Computed values

1. adsorbate-free Ru(0001) against model SiOCH (methylated a-SiO$_2$, 2.8 Si-bound CH$_3$ and 1.4 OH per square nanometre), initial uptake of (2,4-dimethylpentadienyl)(ethylcyclopentadienyl)ruthenium after the inhibitor acetic acid (100 Pa; a full layer wherever it stays), P$_{prec}$ = 10 Pa: transition-state theory on rev-vdW-DF2//r2SCAN+rVV10 (no better than guessing on published processes) (remark: this method missed its lab check on sticking probabilities; first steps on ideal surfaces, not a film's selectivity; one patch of a glass that a learned potential made; the slab may have a lower form; this approach missed its lab check on selectivity; uptake on Ru(0001) is rough; uptake on SiOCH may be too low) log10 of the uptake rate on Ru(0001) over that on SiOCH (150 °C) -24.8, log10 of the uptake rate on Ru(0001) over that on SiOCH (250 °C) -21.2, log10 of the uptake rate on Ru(0001) over that on SiOCH (350 °C) -18.2